First-principles data

We ran r2SCAN-D4//ωB97X-D3(BJ) on gaseous RuO2(OH)⁻ (singlet, anion of: hydroxodioxoruthenium) and found that its singlet–triplet splitting ΔEST (triplet minus singlet, no ZPE) is 0.22 eV.
When gaseous Mo(allyl)(CO)2⁻ (singlet, anion of: (allyl)dicarbonylmolybdenum) is calculated with r2SCAN-D4//ωB97X-D3(BJ), the singlet–triplet splitting ΔEST (triplet minus singlet, no ZPE) is 0.25 eV.